Computed values

According to PET-OMAD-S (machine-learned potential), Al1 In1 (space group Amm2) has a ΔE relative to the Pmma configuration of 11.49 meV per atom.